Simulation summary

Calculations on the reaction Ba* + 2 F* + SiI4(g) → Ba vacancy + BaFI(g) + SiFI3(g) at a top Ba atom (originally bonded to 7 F) on BaF2(111) (1.48 nm² cell) with RPBE//r2SCAN+rVV10 (remark: r2SCAN+rVV10 missed its lab check on which materials etch) yield an overall reaction energy per atom removed of 3.47 eV. Calculations on the reaction Y* + 3 F* + CH3OH(g) → Y vacancy + YF2(OCH3)(g) + HF(g) at a top Y atom (originally bonded to 8 F) on YF3(010) (1.66 nm² cell) with HSE06-D3(BJ)//r2SCAN+rVV10 (remark: r2SCAN+rVV10 missed its lab check on which materials etch) yield an overall reaction energy per atom removed of 6.49 eV. With HSE06-D3(BJ)//r2SCAN+rVV10, we obtain for the reaction Ga* + 3 HCl(g) + TMEDA(g) → Ga vacancy holding 3 H + GaCl3(TMEDA)(g) (TMEDA = tetramethylethylenediamine) at a top Ga atom (originally bonded to 3 O) on β-Ga2O3 (010), clean surface (surface unit cell of 1.37 nm²) (remark: not checked against measurements; the surface is metastable, as it has a lower form) an overall reaction energy per atom removed of -5.59 eV. Calculations on the etch reaction CaF2(s) + HCl(g) → CaFCl(g) + HF(g) of bulk CaF2 (space group Fm-3m) with HSE06-D3(BJ)//r2SCAN+rVV10 (remark: only r2SCAN+rVV10 has a lab check's verdict) yield an overall reaction energy per atom removed of 4.24 eV. Calculations on the reaction Cu* + HCOOH(g) → Cu(HCOO)(g) + 0.5 H2(g) at the added Cu atom (originally bonded to 3 Cu) on adatom on Cu(111) (surface unit cell of 1.37 nm²) with rev-vdW-DF2//r2SCAN+rVV10 (remark: not checked against measurements) yield an overall reaction energy per atom removed of 1.95 eV. With RPBE//r2SCAN+rVV10, we obtain for the etch reaction Co(s) + Htfac(g) → Co(tfac)(g) + 0.5 H2(g) (tfac = trifluoroacetylacetonate) of bulk-phase Co (space group P63/mmc) (remark: only r2SCAN+rVV10 has a lab check's verdict) an overall reaction energy per atom removed of 2.58 eV. Calculations on the reaction Hf* + 4 Cl* + Hacac(g) → Hf vacancy + HfCl3(acac)(g) + HCl(g) at a top Hf atom (originally bonded to 4 O and 3 Cl) on chlorinated m-HfO2(-111), Cl areal density 9.2 × 10¹⁴ cm⁻² (surface unit cell of 1.31 nm²) with rev-vdW-DF2//r2SCAN+rVV10 (remark: r2SCAN+rVV10 missed its lab check on which materials etch; includes the strain of a crowded layer; may include a rearrangement of the surface) yield an overall reaction energy per atom removed of 0.44 eV. Calculations on the reaction Al* + 3 F* + 3 Sn(acac)2(g) → Al vacancy + Al(acac)3(g) + 3 SnF(acac)(g) at a top Al atom (originally bonded to 3 O and 3 F) on fluorinated (0001)-oriented alpha-phase Al2O3, fluorine areal density 15.3×10¹⁴ cm⁻² (surface unit cell of 1.37 nm²) with RPBE//r2SCAN+rVV10 (remark: r2SCAN+rVV10 missed its lab check on which materials etch) yield an overall reaction energy per atom removed of 0.54 eV.